## AlGa$_4$Rh [I4/mcm]
DFT-LDA results
formation energy: -0.39 eV/atom

## Cs$_2$H$_4$AsPO$_8$ [C2]
SevenNet-l3i5 (machine-learned potential) results
formation energy: -1.61 eV/atom

## Ni$_2$Si [P4/nmm]
DFT (PBEsol) results
formation energy: -0.55 eV/atom
lab value: Ni2Si (orthorhombic, Pnma): formation enthalpy -34.1 kcal/mol, or -0.493 eV/atom (298 K)

## In$_5$GaP$_3$Sb$_3$ [Pmm2]
PET-MAD-S 1.6 (machine-learned potential) results
formation energy: -0.27 eV/atom

## Ag$_2$MgSiSe$_4$ [I$\bar{4}$2m]
optB88-vdW results
formation energy: -0.47 eV/atom

## Pb$_8$AuAg$_3$Ca$_4$ [I$\bar{4}$2m]
r2SCAN meta-GGA results
formation energy: -0.36 eV/atom

## Sc2PBi [R-3m]
DFT (PBEsol) results
formation energy: -1.13 eV/atom

## Nb$_6$CN$_2$ [P$\bar{3}$1m]
PET-OMat-S (machine-learned potential) results
formation energy: -0.74 eV/atom

## Al$_4$Sc$_3$YO$_{12}$ [Pm]
r2SCAN+D3(BJ)-ATM results
formation energy: -3.63 eV/atom

## Bi$_3$Co$_2$MnS$_6$ [C2/m]
DFT (PBEsol) results
formation energy: -0.43 eV/atom

## Ti$_{10}$BC$_5$Si$_4$ [P2/m]
r2SCAN+D3(BJ)-ATM results
remark: doubtful: it includes the strain energy of another functional's geometry
formation energy: -0.89 eV/atom

## Co8LiZn3Ge4 [I4/mmm]
BEEF-vdW results
remark: doubtful: it includes the strain energy of another functional's geometry
formation energy: -0.07 eV/atom